r2SCAN ΔSCF on r2SCAN+rVV10 geometries run on bare (101) surface of anatase TiO2, Cl atom (in ClF2; bonded to 2 F, and to O of the surface) of reacted ClF3 (split into ClF2 (on O) and F (on Ti)), surface coverage 0.86 nm⁻² (remark: not checked against measurements; other products may be lower) finished: Cl 2p3/2 CLS in the initial-state approximation, relative to Cl bonded to 3 F in an isolated ClF3 molecule = -0.49 eV